First-principles data

| compound | system | functional | remark | maximum cross section σ_max of the sole O K-edge absorption peak [Mb] |
|---|---|---|---|---|
| amorphous In-Ga-Zn oxide (In:Ga:Zn = 2:1:2) | O atom (of a hydroxyl; neighbours Zn at 1.92 Å (which has 4 O), In at 2.18 Å (5 O); H at 0.990 Å; 0.99 Å from the defect) at interstitial H (charge +1; as a hydroxyl; nearest metals Zn at 2.4 Å, In at 2.5 Å, Ga at 2.5 Å, Ga at 2.5 Å and Zn at 2.6 Å), 1 eV broadening, energy scale calibrated to ZnO's measured peak | r²SCAN with half a core hole | not checked against measurements; a learned potential made the glass | 1.60 |